Calculated properties

Crystal; System; Method; Remark; Closest approach of Ru and N atoms across the interface [Å]; Closest approach of Ru and Ti atoms across the interface [Å]
coincidence interface of Ru(0001) with TiN(001); matched at 16:11 surface cells, rotated by 4.3°, TiN strained by 3.1% and -0.2%; r2SCAN meta-GGA; an idealized interface; 2.16; 2.44